Task: estimate the PET-OMat-S (machine-learned potential) result for In2Al3Ga3As8 (space group C2).
Answer: atomic volume 25.1 A^3/atom

Q: What does r²SCAN give for the (101̄0) facet of WN (space group P6₃mc, hexagonal) (thickness t = 5.1 Å)?
A: The E_vac − E_F is 4.93 eV.
As measured, WN (phase not stated) has a work function of 5 eV.

Task: estimate the HSE06 result for ZnHgCdS₃ (space group P3m1, trigonal).
Answer: calculated maximum gap around the Fermi energy 1.470 eV and calculated ε(lowest unoccupied) − ε(highest occupied) 1.470 eV

Q: What does WC give for the (1 1 0) facet of cubic BN (thickness t = 5.1 Å) (remark: doubtful: it includes the strain energy of another functional's geometry)?
A: The γ_surf is 3.05 J m⁻².

Q: What does PET-MAD-S 1.6+D3(BJ) (machine-learned potential) give for ε-InSe?
A: The atomic volume is 29.3 A^3/atom.

Task: estimate the r²SCAN result for the (1 1 0) facet of SnSi₂ (space group I4₁/amd, tetragonal) (thickness t = 3.5 Å).
Answer: E_vac − E_F 4.50 eV

Q: What does r²SCAN+rVV10 give for the (1 0 0) facet of Pd₂LaSb₂ (space group P4/nmm, tetragonal) (thickness t = 7.1 Å) (remark: doubtful: it includes the strain energy of another functional's geometry)?
A: The γ_surf is 1.04 J m⁻².

Q: What does GGA-PBEsol give for the (1 1 0) facet of chalcopyrite ZnSiP₂ (thickness t = 5.7 Å)?
A: The calculated minimum direct band gap is 0.206 eV.
In experiments on bulk ZnSiP2 (chalcopyrite, I-42d), the smallest direct gap is 2.96 eV (298 K, at Gamma).

Q: What does LDA give for a neutral Ga interstitial in In2GaN3 (space group P3m1) (36-atom cell, from the pure elements) (remark: doubtful: it includes the strain energy of another functional's geometry)?
A: The formation enthalpy is 2.75 eV.

Task: estimate the rev-vdW-DF2 result for Mo₃WTe₈ (space group Pmm2, orthorhombic).
Answer: atomic volume 25.4 A^3/atom

Task: estimate the PBE+D3(BJ) result for Al3InGa2Se4S2 (space group Cm).
Answer: average distance from In to its 4 nearest neighbors 2.625 Å and average distance from Al to its 4 nearest neighbors 2.450 Å

Q: What does PBE+D3(BJ) give for As substituting for S (site 3 of 3) in NbWS₃Te (space group P3m1, trigonal) (with 8.33% arsenic) (remark: doubtful)?
A: The electronic density of states near the Fermi level (within about 0.4 eV) is 0.594 states/eV per atom.

Q: What does HSEsol give for the (112̄0) facet of AlGaAsSb (space group P3m1, trigonal) (thickness t = 6.3 Å)?
A: The calculated minimum direct band gap is 1.465 eV.

Task: estimate the WC result for the (0001) facet of IrMn₃ (space group P6₃/mmc, hexagonal) (thickness t = 8.0 Å) (remark: doubtful: it includes the strain energy of another functional's geometry).
Answer: γ_surf 3.00 J m⁻²

Q: What does WC give for the (1 0 0) facet of gamma-P₃N₅ (thickness t = 3.9 Å)?
A: The ionization energy is 4.85 eV.

Task: estimate the HSE06@PBE result for the (100) surface of Al3B2P5 (space group Imm2) (3.6 Å film).
Answer: calculated bandgap 2.18 eV